Calculated properties

Formula & Symmetry & Case & Functional & Remark & Quadrupole coupling constant e²qQ/h of ⁷⁵As [MHz] & Electric field gradient asymmetry parameter \\
\hline
zinc-blende GaAs & F-43m & vacancy of As next to a vacancy of Ga, charge -1, spin 1/2, about Cs symmetry, nucleus: As with 4 Ga at 2.44 to 2.49 Å, 2.47 Å from the atom with the most spin, mean of 2 alike & HSE06 & this charge is never the stable one; the sign means little, as η is near 1 & 31.9 & 1 \\